{"formula": "CH3CH2OH on clean Co(0001)", "case": "non-dissociative adsorption, θ = 1.19 nm⁻²", "xc": "vdW-DF2", "shortest adsorbate–surface O–Co distance [Å]": 2.27}